Calculated properties

We ran PBEsol on Co2CuSn4 (R-3m, no. 166) and found that its incompressibility is 111 GPa.

We ran PBEsol on La2Cu2Al3Ga3 (C2, no. 5) and found that its incompressibility is 90 GPa.

When ScAl5As5Se (P1, no. 1) is calculated with r2SCAN, the incompressibility is 88 GPa.

We ran r2SCAN on Cr3Pd (Pm-3n, no. 223) and found that its incompressibility is 257 GPa.

We ran PBEsol on Ba2Au6Tl5In (Pm, no. 6) and found that its incompressibility is 59 GPa.

When FeCuPt3Pd4 (Fmm2, no. 42) is calculated with EAM (force field), the incompressibility is 234 GPa.

We ran PET-OMat-S (machine-learned potential) on Au3Zn2Cu6 (C2/m, no. 12) and found that its incompressibility is 129 GPa.

When Mg3BN3 (P4/mmm) is calculated with PET-MAD-S 1.6 (machine-learned potential), the incompressibility is 118 GPa.

We ran PBEsol on Nb2NiGe2 (C2/m) and found that its incompressibility is 196 GPa.

We ran PBEsol on Sc3RhNi2 (P4/mmm, no. 123) and found that its incompressibility is 129 GPa.

We ran PET-OMat-S (machine-learned potential) on HfTiN2Se (C2/m) and found that its incompressibility is 138 GPa.

When MnFe6Ge6 (P6/mmm) is calculated with MACE-MPA-0 (machine-learned potential), the incompressibility is 123 GPa.

We ran PBEsol on Hf2Mn3Ga (P63/mmc, no. 194) and found that its incompressibility is 196 GPa.

When Na10CuAgAs4 (P2/m, no. 10) is calculated with PET-OMat-S (machine-learned potential), the incompressibility is 25 GPa.

We ran SevenNet-0 (machine-learned potential) on La2PtSi2 (C2/m, no. 12) and found that its incompressibility is 76 GPa.

We ran rVV10 on Hf3S2SeTe3 (P31m, no. 157) and found that its incompressibility is 32 GPa.